formula & space group & case & functional & maximum power factor per unit relaxation time (PF/τ) at 300 K [×10¹⁰ W/(m K² s)] & maximum power factor per unit relaxation time (PF/τ) at 600 K [×10¹⁰ W/(m K² s)] & maximum power factor per unit relaxation time (PF/τ) at 900 K [×10¹⁰ W/(m K² s)] \\
\hline
sodium bromate & P2$_1$3, cubic & electrons in the conduction band & HSE06+SOC & 16 & 17 & 18 \\
HfZrO4 & P-1 & holes & HSE06+SOC & 15 & 28 & 40 \\